[r²SCAN] Zr3TlS(131) (space group Cmcm): surface energy σ = 1.4 J m⁻²